First-principles data

- (10$\bar{1}$0) CoPt$_2$Sn$_3$ surface in P6$_3$/mmc, No. 194: r2SCAN γ$_{surf}$ 1.15 J/m^2
- Y$_2$AlVO$_6$ in P2$_1$/c, No. 14: r2SCAN formation energy -3.46 eV/atom
- CaPbTe2 in R-3m: r2SCAN+rVV10 mean atomic volume 33.5 A^3/atom
- LaWB4 in Cmmm: r2SCAN+rVV10 mean atomic volume 11.5 A^3/atom
- SrO in P63/mmc: HSE06 calculated E$_{gap}$ 4.53 eV; vs observed: SrO (Fm-3m): band gap = 5.8 eV
- (221) Cr3Si-type Mo$_3$Pt surface: r2SCAN γ$_{surf}$ 2.91 J/m^2
- (110) Fe$_6$CoAu$_2$ surface in I4/mmm, No. 139, slab: large: r2SCAN F adsorption energy (r2SCAN) -1.24 eV
- Ca15Sn16RuO48 in R3: B3LYP formation energy -2.29 eV/atom
- LiYGaPN$_4$ in I$\bar{4}$, No. 82: r2SCAN+U, at the ground state's structure estimated energy separation from the Ce³⁺ 5d state to the conduction band minimum 0.76 eV
- Cs2Mo2O7 in P-1: G0W0 with spin-orbit coupling calculated E$_{gap}$ 7.08 eV
- Pb$_2$MgZn$_7$Sn$_2$O$_8$ in P1, No. 1: r2SCAN+rVV10 formation energy -1.34 eV/atom
- TbPtGa in Pnma, No. 62: r2SCAN bulk modulus 123 GPa
- Cs2P2S6 in Immm, start: r²SCAN: G₀W₀@r2SCAN G0W0-corrected r2SCAN minimum direct band gap 4.15 eV, E$_g$,dir − E$_g$ (G0W0 on r2SCAN) 0.00 eV
- FeTiN$_2$ in Pmma, No. 51: r2SCAN formation energy -1.01 eV/atom
- (001) Ti$_2$Cu$_2$GeSi surface in P4/nmm, No. 129: r2SCAN WF 3.52 eV
- Fe$_2$Pd$_2$PtAl in P2/m, No. 10: r2SCAN site magnetic moment (max.) 3.23 μ_B, magnetisation μ$_{0M}$ 0.00 T, abs((N_↑ − N_↓)/(N_↑ + N_↓)) at E$_F$ 0.00 %, energy gain of the FM state over the most stable alternative spin configuration -26 meV per magnetic atom